DFT results

Q: What does BEEF-vdW on rev-vdW-DF2 geometries give for an ordered monolayer of the amine C4H11N (R-NH2 → RNH2*, R = butyl) on pristine W(110) (coverage 3.54 molecules nm⁻², 1 per surface cell) (remark: not checked against measurements)?
A: The monolayer formation energy per molecule from the uncoated substrate and the vapor (negative values favorable) is -1.08 eV and the substrate work function before coating is 5.05 eV.

Q: What does r²SCAN+rVV10 on rev-vdW-DF2 geometries give for an ordered monolayer of the carboxylic acid C19H38O2 (R-COOH → RCOO* + H*, R = octadecyl, H* on a surface anion) on ZrO2(-111) (monoclinic, clean surface) (coverage 4.51 molecules nm⁻², 2 per surface cell) (remark: not checked against measurements)?
A: The monolayer formation energy per molecule from the uncoated substrate and the vapor (negative values favorable) is -3.60 eV.

Task: estimate the BEEF-vdW on rev-vdW-DF2 geometries result for an ordered monolayer of the sulfonic acid C12H26O3S (R-SO3H → RSO3* + ½ H2, R = dodecyl) on bare Mo(110) (4.09 molecules per nm², 2 per cell) (remark: not checked against measurements).
Answer: monolayer formation energy per molecule from the uncoated substrate and the vapor (negative values favorable) -2.93 eV and substrate work function before coating 4.80 eV

Q: What does r²SCAN+rVV10 on rev-vdW-DF2 geometries give for an ordered monolayer of the alcohol C12H26O (R-OH → RO* + ½ H2, R = dodecyl) on pristine Cu(111) (coverage 3.64 molecules nm⁻², 1 per surface cell) (remark: not checked against measurements)?
A: The monolayer formation energy per molecule from the uncoated substrate and the vapor (negative values favorable) is -1.39 eV and the substrate work function before coating is 4.95 eV.

Task: estimate the rev-vdW-DF2 result for an ordered monolayer of the amine C8H19N (R-NH2 → RNH2*, R = octyl) on HfO2(-111) (monoclinic, clean surface) (coverage 2.29 molecules nm⁻², 1 per surface cell) (remark: not checked against measurements).
Answer: monolayer formation energy per molecule from the uncoated substrate and the vapor (negative values favorable) -1.97 eV and reaction energy per unit area relative to the uncoated surface and gas-phase molecules (negative = favorable) -4.5 eV/nm²

Q: What does optB88-vdW on rev-vdW-DF2 geometries give for an ordered monolayer of the amine C12H27N (R-NH2 → RNH2*, R = dodecyl) on clean Cu2O(111) surface (coverage 3.23 molecules nm⁻², 1 per surface cell) (remark: not checked against measurements; a non-stoichiometric surface may be more stable; includes a rearrangement of the surface)?
A: The monolayer formation energy per molecule from the uncoated substrate and the vapor (negative values favorable) is -2.99 eV.

Q: What does optB88-vdW on rev-vdW-DF2 geometries give for an ordered monolayer of the amine C8H19N (R-NH2 → RNH2*, R = octyl) on clean TiN(100) surface (coverage 4.48 molecules nm⁻², 2 per surface cell) (remark: not checked against measurements)?
A: The monolayer formation energy per molecule from the uncoated substrate and the vapor (negative values favorable) is -1.71 eV.

Task: estimate the r²SCAN+rVV10 on rev-vdW-DF2 geometries result for an ordered monolayer of the phosphonic acid C2H7O3P (R-PO(OH)2 → RPO3H* + H*, R = ethyl, H* on a surface anion) on bare (0001)-oriented α-Al2O3 substrate (coverage 5.11 molecules nm⁻², 1 per surface cell) (remark: not checked against measurements; protons moved, so the layer isn't quite the equation's product; includes a rearrangement of the surface).
Answer: monolayer formation energy per molecule from the uncoated substrate and the vapor (negative values favorable) -3.85 eV

Q: What does BEEF-vdW on rev-vdW-DF2 geometries give for an ordered monolayer of the sulfonic acid C12H26O3S (R-SO3H → RSO3* + H*, R = dodecyl, H* on a surface anion) on clean anatase TiO2(101) surface (coverage 5.17 molecules nm⁻², 2 per surface cell) (remark: not checked against measurements)?
A: The monolayer formation energy per molecule from the uncoated substrate and the vapor (negative values favorable) is -1.67 eV.

Task: estimate the rev-vdW-DF2 result for an ordered monolayer of the phosphonic acid C11H26NO3P (R-PO(OH)2 → RPO3H* + ½ H2, R = 11-aminoundecyl) on pristine Ru(0001) (coverage 4.54 molecules nm⁻², 2 per surface cell) (remark: not checked against measurements).
Answer: monolayer formation energy per molecule from the uncoated substrate and the vapor (negative values favorable) -3.06 eV, reaction energy per unit area relative to the uncoated surface and gas-phase molecules (negative = favorable) -13.9 eV/nm² and substrate work function before coating 5.34 eV

Task: estimate the rev-vdW-DF2 result for an ordered monolayer of the carboxylic acid C19H38O2 (R-COOH → RCOO* + ½ H2, R = octadecyl) on pristine Ag(111) (coverage 4.63 molecules nm⁻², 1 per surface cell) (remark: not checked against measurements).
Answer: monolayer formation energy per molecule from the uncoated substrate and the vapor (negative values favorable) -1.67 eV, reaction energy per unit area relative to the uncoated surface and gas-phase molecules (negative = favorable) -7.7 eV/nm² and substrate work function before coating 4.77 eV

Task: estimate the r²SCAN+rVV10 on rev-vdW-DF2 geometries result for an ordered monolayer of the carboxylic acid C13H26O2 (R-COOH → RCOO* + ½ H2, R = dodecyl) on pristine Co(0001) (coverage 4.76 molecules nm⁻², 1 per surface cell) (remark: not checked against measurements).
Answer: monolayer formation energy per molecule from the uncoated substrate and the vapor (negative values favorable) -2.04 eV and substrate work function before coating 5.12 eV

Q: What does BEEF-vdW on rev-vdW-DF2 geometries give for an ordered monolayer of the alcohol C10H5F17O (R-OH → RO* + H*, R = 1H,1H,2H,2H-perfluorodecyl, H* on a surface anion) on WO3(001) (monoclinic, clean surface) (coverage 1.84 molecules nm⁻², 1 per surface cell) (remark: not checked against measurements; protons moved, so the layer isn't quite the equation's product)?
A: The monolayer formation energy per molecule from the uncoated substrate and the vapor (negative values favorable) is -1.59 eV.

Task: estimate the r²SCAN+rVV10 on rev-vdW-DF2 geometries result for an ordered monolayer of the thiol C10H5F17S (R-SH → RS* + ½ H2, R = 1H,1H,2H,2H-perfluorodecyl) on pristine Ta(110) (coverage 2.61 molecules nm⁻², 1 per surface cell) (remark: not checked against measurements).
Answer: monolayer formation energy per molecule from the uncoated substrate and the vapor (negative values favorable) -4.01 eV and substrate work function before coating 5.02 eV

Q: What does optB88-vdW on rev-vdW-DF2 geometries give for an ordered monolayer of the alkyne C8H6 (Ge-H* + R-C≡CH → Ge-CH=CHR*, R = phenyl) on (2×1) phase of H on Ge(100) with all dimers doubly occupied (one H per dimer atom) (coverage 3.13 molecules nm⁻², 2 per surface cell) (remark: not checked against measurements)?
A: The monolayer formation energy per molecule from the uncoated substrate and the vapor (negative values favorable) is -2.38 eV.

Q: What does rev-vdW-DF2 give for an ordered monolayer of the aminosilane C10H12F5NSi (O-H* + R-SiMe2(NMe2) → O-SiMe2R* + HNMe2, R = pentafluorophenyl) on low-cristobalite SiO2(101) with single (non-geminal) silanols at an areal density of 4.9 nm⁻² (coverage 2.45 molecules nm⁻², 2 per surface cell) (remark: not checked against measurements)?
A: The monolayer formation energy per molecule from the uncoated substrate and the vapor (negative values favorable) is -0.97 eV and the reaction energy per unit area relative to the uncoated surface and gas-phase molecules (negative = favorable) is -2.4 eV/nm².